Computed values

compound; system; functional; shortest bond of Al (at its best place at the wall) [Å]; Bader charge of Al (at its best place at the wall) [e]; shortest bond of Al (in its preferred domain) [Å]; Bader charge of Al (in its preferred domain) [e]
Al_Hf at the 180° domain wall on (010) in polar orthorhombic Hf₀.₅Zr₀.₅O₂ (space group Pca2_1); with the tetragonal pattern kept and the polar layers in register, cations ordered in planes that alternate along c, at +1% biaxial strain across the polar axis, charge -1, defect at (0, 0, 0) of the non-polar parent's cell, one defect per 53 Å² of wall; r²SCAN+rVV10; 1.82; 2.58; 1.89; 2.59
Al in place of Hf paired with a vacancy of O at the head-to-tail 90° domain wall on (011) in polar orthorhombic (Pca21) HfO2; a twin that exchanges b and c, by the operation (a,c,b), charge +1, defect at (0, 0, 0) and (0.25, -0.25, -0.25) of the non-polar parent's cell, 3-fold O site, one defect per 74 Å² of wall; r²SCAN+rVV10; 1.82; 2.58; 1.87; 2.59